| Crystal | Space group | Case | Method | Remark | Result |
|---|---|---|---|---|---|
| bare (0001) face of ruthenium | - | reaction HfCpCl3 → C5H4Cl3Hf* + H* (by C-H scission; HfCpCl3 = trichloro(cyclopentadienyl)hafnium) at a full inhibitor layer of aniline (bound by aniline → C6H6N* + ½ H2; 1.9 per nm²), surface cell area 1.57 nm², p = 10 Pa | transition-state theory on rev-vdW-DF2//r2SCAN+rVV10 | not checked against measurements; with estimated vibrations | Arrhenius activation energy of the reaction from the adsorbed state (250 °C) 1.02 eV; log10 of the rate constant of the reaction from the adsorbed state in s⁻¹ (250 °C) 3.5; log10 of the reverse rate constant in s⁻¹ (250 °C) 7.8; log10 of the reaction probability per collision (250 °C) 0.0 |
| one N atom replacing one O atom in a-InGaZnO₄ cooled at a rate of 3 K ps⁻¹ | - | nearest neighbors of the original O atom: Ga (1.85 Å), Zn (1.96 Å), In (2.16 Å), In (2.38 Å) | HSE06 (relaxed in HSE06) | a learned potential made the glass; not checked against measurements, and a related check on crystals missed; one site in one model | reaction energy of filling the O vacancy (negative if favourable) (from ½N2, charge 0 when empty and -1 when filled, Fermi level at the conduction band minimum) -0.36 eV; reaction energy of filling the O vacancy (negative if favourable) (from ½N2, charge +2 when empty and -1 when filled, Fermi level at the conduction band minimum) -2.06 eV |
| Si | - | Auᵢ, total spin moment of 0 μB in the +1 charge state and 1 μB in the 0 charge state | HSE06 hybrid DFT | one charge is never the lowest (negative U); such energies were too low in their lab check | vertical photoionization energy (electron release from charge 0) 0.30 eV; vertical emission energy if radiative (hole capture at charge 0) 0.84 eV |
| 3C-SiC | - | Be(C) | r2SCAN meta-GGA | - | Bader charge of the Be atom (defect charge +4) 1.53 e; Bader charge of the Be atom (defect charge +3) 1.56 e; Bader charge of the Be atom (defect charge -1) 1.36 e |
| α-cristobalite SiO2(101) with 4.9 single silanols per nm² | - | etch step (*O)3SiBr + H2O(g) → (*O)3Si(OH) + HBr(g) (H2O replacing Br), 1.63 nm² cell | HSE06-D3(BJ)//r2SCAN+rVV10 | not checked against measurements | adsorption energy before reaction (negative if bound) -0.60 eV; reaction energy (from the separated reactants to the separated products) -0.13 eV; reaction energy (from the separated reactants to the adsorbed products, before desorption) -0.56 eV; desorption energy of the gaseous product 0.42 eV |
| wurtzite ZnO with 16.7% Mg on the cation sublattice | - | (0001) film, -3% biaxial strain, one Zn₄₀Mg₈O₄₈ SQS | r2SCAN meta-GGA | not checked against measurements | longitudinal sound speed along c at open circuit 7.29 km/s |
| I2(ads) on CoSi₂(111) with Si termination | - | - | r2SCAN+rVV10//rev-vdW-DF2 | the same calculation in rev-vdW-DF2 missed its lab check on binding energies; some starts fell apart, so it may be short-lived | harmonic free energy of adsorption at 10 Pa (200 °C) -0.05 eV; harmonic free energy of adsorption at 10 Pa (300 °C) 0.18 eV; harmonic free energy of adsorption at 10 Pa (400 °C) 0.41 eV |
| Si₀.₅Ge₀.₅(100)(2×1) with one H per dimer atom | - | etch step (*Ge)2(*SiH)GeH + HF(g) → (*Ge)2(*SiH)GeF + H2(g) (HF replacing H), 1.22 nm² surface cell | r2SCAN+rVV10 | one random arrangement of the alloy | length of the new Ge-F bond in the product 1.76 Å |
| monoclinic HfO₂ | - | Ag(Hf), total spin moment of 1 μB in the 0 charge state and 0 μB in the -1 charge state | r2SCAN meta-GGA | one charge is never the lowest (negative U); this method missed its lab check | transition level above valence band (0/-1) 0.40 eV; transition level below conduction band (0/-1) 4.18 eV |
| α-Al₂O₃ | R3̄c, #167 | Hf(Al), total spin moment of 0 μB in the +1 charge state and 1 μB in the 0 charge state | r2SCAN + one-dimensional multiphonon theory with HSE06 coupling | from an extrapolated curve; such values missed their lab check badly, and real capture can be far faster | direct multiphonon capture cross-section at 300 K (electron capture at charge +1) 7.2e-14 cm² |
| gas-phase reaction WEtCl5 → WCl5 + Et | - | - | r2SCAN-D4//PBE0-D3(BJ) | spin-orbit coupling is treated only roughly | bond dissociation enthalpy at 298 K 91.7 kJ/mol |
| isolated neutral Li–In diatomic system | - | lowest state found, E(AB) − E(A) − E(B) | scalar-relativistic MP2 | not checked against measurements | interaction energy (0.8 Å apart) 79.33 eV; interaction energy (0.9 Å apart) 50.60 eV; interaction energy (1 Å apart) 32.98 eV; interaction energy (1.1 Å apart) 22.07 eV; interaction energy (1.2 Å apart) 15.12 eV; interaction energy (1.3 Å apart) 10.55 eV |